Calculated properties

When neutral F_i in rhombohedral BaCoSe2O8 in R-3 (36-atom cell) is calculated with r2SCAN meta-GGA, the net μ_spin per cell is 10 Bohr magnetons and the maximum local spin moment is 2.895 Bohr magnetons.
When a (1 1 0)-oriented surface of monoclinic AgAsO3 in C2/m (12.2 Å film) is calculated with DFT-LDA, the ionisation energy is 6.6 eV.
We ran r2SCAN meta-GGA on the (100) surface of RbAgO2 in Cmcm (9.3 Å film) and found that its conduction band minimum below the vacuum level is 2.9 eV.
When triclinic PtCu5Ni in P1 is calculated with r2SCAN+rVV10, the N(E) within ~0.4 eV of E_F is 0.507 states/eV per atom.
We ran r2SCAN meta-GGA on a (1 0 0)-oriented surface of tetragonal BaMg2PtAu in I4mm (4.4 Å film) and found that its surface formation energy is 0.8 J/m2.
When the (11-20) surface of In3Al2P4Sb in R3m (6.2 Å film) is calculated with HSE06 hybrid DFT, the conduction band minimum below the vacuum level is 4.6 eV.
We ran r2SCAN meta-GGA on a (10-10)-oriented surface of cubic YPo in Fm-3m (6.3 Å film) and found that its N(E) within ~0.2 eV of E_F is 0.756 states/eV per atom.
When cubic IrPtSi in F-43m is calculated with r2SCAN meta-GGA, the formation enthalpy is -0.7 eV per atom.
We ran r2SCAN meta-GGA on tetragonal TiCo2Al5 in I4/mmm and found that its lattice parameter along the a axis is 3.881 angstrom and its length of lattice vector c is 14.36 angstrom.
We ran HSE06 hybrid DFT on Zn2Sn2P3As in C2 (remark: doubtful: it includes the strain energy of another functional's geometry) and found that its formation enthalpy is -0.3 eV per atom.
When a (1 0 0)-oriented surface of monoclinic BaSrRhO3 in C2/m (19.6 Å film) is calculated with HSE12s (remark: doubtful: it includes the strain energy of another functional's geometry), the surface formation energy is 0.6 J/m2.
When Bi_In in tetragonal In2AlTe4 in I-42m (1 in 8) is calculated with DFT (PBEsol), the N(E) within ~0.4 eV of E_F is 0.240 states/eV per atom.
When monoclinic Ti3AgAl4 in P2/m is calculated with MS2, the N(E) within ~0.4 eV of E_F is 0.681 states/eV per atom.
When In3GaTe3Se in Pm is calculated with r2SCAN+D3(BJ), the density is 5.500 g/cm³, the mean nearest-neighbour (NN) spacing is 2.702 angstrom, the lattice parameter along the a axis is 7.230 angstrom, the b lattice parameter is 4.185 angstrom, the length of lattice vector c is 17.65 angstrom and the conventional-cell β is 98.00 degrees.
When a (0 0 1)-oriented surface of monoclinic TiMnO4 in P2/c (7.3 Å film) is calculated with r2SCAN meta-GGA (remark: not the ground state), the conduction band minimum below the vacuum level is 6.0 eV.
We ran HISS+SOC on TaNb2MoS8 in Pmm2 and found that its N(E) within ~0.4 eV of E_F is 0.338 states/eV per atom.
We ran DFT-LDA on Ge substituting for Sn in Sr2Pt4Ga3Sn in P-4m2 (1 in 4) (remark: doubtful: it includes the strain energy of another functional's geometry) and found that its substitution energy E_sub is -0.2 eV.
When neutral V_K in trigonal CsKNaP in P-3m1 (32-atom cell, from the pure elements) is calculated with DFT-LDA (remark: doubtful: it includes the strain energy of another functional's geometry), the ΔE_f is 1.3 eV.
We ran HSE06 hybrid DFT on a (11-20)-oriented surface of hexagonal Ir3Ni in P-6m2 (8.1 Å film) and found that its WF is 4.8 eV.
We ran r2SCAN meta-GGA on monoclinic ordered ZnSn0.25Si0.25Ge0.5P2 in Cm and found that its excess enthalpy over a mechanical mixture of Pm Zn2SiGeP4 and Pm Zn2SnGeP4 is 3.019 meV/atom.
When Fe substituting for Mn (site 2 of 2) in MnBi2S4 in P-1 (1 in 4) is calculated with DFT (PBEsol) (remark: not the ground state; doubtful: it relaxed to a cell whose proportions differ from the given one's by over 8%), the theoretical electronic gap between occupied and empty levels is 0.071 eV.
We ran r2SCAN+D3(BJ) on trigonal ordered Al0.75Ga0.25SF in P3m1 and found that its directionally averaged hole effective mass (harmonic mean) is 1.951 m₀ and its excess enthalpy over a mechanical mixture of P3m1 GaSF and P3m1 AlSF is 0.487 meV/atom.
When TiGaO3 in R3c is calculated with rVV10 (remark: doubtful: it includes the strain energy of another functional's geometry), the excess enthalpy over a mechanical mixture of R-3c Ga2O3 and R-3c Ti2O3 is 109.6 meV/atom.
When monoclinic Cs2PuO2Cl4 in C2/m is calculated with HSE06 hybrid DFT, the theoretical VBM–CBM gap is 2.9 eV.